## Si(100)-(2×1), with one H on each dimer atom, surface Si atom (bonded to 3 Si, and to Al of the adsorbate; level with the adsorbate-free surface's top heavy atom) beside the adsorbed product of the step Si-H* + AlMe3 → Si-AlMe2* + CH4, coverage 0.85 per nm²
r2SCAN+rVV10 results
remark: the product may have lower forms
shortest Si–Si bond length: 2.36 Å
longest Si-Si bond distance: 2.42 Å
Si–Al(ads) bond length: 2.45 Å